Simulation summary

In the lab, Al2TiO5 (orthorhombic, Cmcm) shows a refractive index of 2.04 (at 589 nm, greatest principal value). With r2SCAN, of the electrons alone, at long wavelengths, we obtain for dialuminium titanium pentaoxide (Al<sub>2</sub>TiO<sub>5</sub>) [Pnnm] a birefringence of 0.213 and a refractive index of 1.894.